First-principles data

Ca2Eu2In2N(101) slab [I41/amd, No. 141] | r²SCAN | electron work function: 2.61 eV
Zr5N2(311) slab [C2/c, No. 15] | r2SCAN+rVV10 | electron work function: 3.39 eV